Simulation summary

PbGe2Si2 in Imm2, #44 by PBEsol => elastic Debye temperature θ_D 284.8 K
Ba2LuPO6 in Fm-3m, #225 by PBEsol => elastic Debye temperature θ_D 520.8 K
CaScZn4 in Pmmm by HSE06 => elastic Debye temperature θ_D 335.4 K
Y2MoO2 in I4/mmm, #139 by PBEsol (remark: not the ground state) => elastic Debye temperature θ_D 323.7 K
ScTaN2O in Fmm2, #42 by PBEsol => elastic Debye temperature θ_D 374.9 K
CoGaSn in F-43m, #216 by PBEsol => elastic Debye temperature θ_D 308.6 K
Ag2CuPS4 in I-4, #82 by PBEsol => elastic Debye temperature θ_D 231.5 K
AgCu2Ti in I-4m2 by PBEsol => elastic Debye temperature θ_D 315.3 K
Ta2ZrGe6 in C222 by PBEsol => elastic Debye temperature θ_D 435.0 K
Pt2CuB in Imma, #74 by PET-MAD-S 1.6 (machine-learned potential) => elastic Debye temperature θ_D 229.5 K
Nb2Ir3 in Immm, #71 by HSE06 => elastic Debye temperature θ_D 372.2 K
CsHg2InSe4 in I222, #23 by PBEsol => elastic Debye temperature θ_D 120.6 K